Computed values

With DFT (r2SCAN), we obtain for BaCaMg (space group I4/mmm) a ΔE$_{f}$ of 0.00 eV per atom.
With DFT (r2SCAN), we obtain for tetragonal NaZn$_{2}$InTe$_{4}$ (space group I-42m) a ΔE$_{f}$ of -0.61 eV per atom.
Calculations on Mn5Si3-type Zr$_{5}$Si$_{3}$ (space group P6$_{3}$/mcm) with DFT (r2SCAN) yield a ΔE$_{f}$ of -0.87 eV per atom. In the lab, Zr5Si3 (P63/mcm) shows a formation enthalpy of -147 kcal/mol (hexagonal).
With DFT (r2SCAN), we obtain for Ba2GeS4 (space group Pnma) a ΔE$_{f}$ of -1.70 eV per atom.
Calculations on orthorhombic YCoSi$_{2}$ (space group Cmcm) with DFT (r2SCAN) yield a ΔE$_{f}$ of -0.75 eV per atom.
Calculations on tetragonal Y$_{2}$Sc$_{2}$Tl$_{2}$O (space group I4/mmm) with DFT (r2SCAN) yield a ΔE$_{f}$ of -1.32 eV per atom.
With DFT-PBEsol, we obtain for rhombohedral Ti$_{2}$Nb$_{2}$C$_{3}$ (space group R-3m) a ΔE$_{f}$ of -0.77 eV per atom.
Calculations on monoclinic Bi$_{2}$Te$_{4}$O$_{11}$ (space group C2/c) with hybrid DFT (HSE06) yield a ΔE$_{f}$ of -1.03 eV per atom.
Calculations on AgCuCdSiSe4 (space group I-4) with HSE06+D3 yield a ΔE$_{f}$ of -0.44 eV per atom.
Calculations on cubic germanium telluride with DFT (r2SCAN) yield a ΔE$_{f}$ of 0.00 eV per atom. As measured, GeTe (R3m) has a formation enthalpy of -7.8 kcal/mol (298 K).
Calculations on Ag3Te2 (space group C2/m) with hybrid DFT (HSE06) yield a ΔE$_{f}$ of -0.14 eV per atom.
With DFT (r2SCAN), we obtain for GaSiTe (space group R-3m) a ΔE$_{f}$ of -0.27 eV per atom.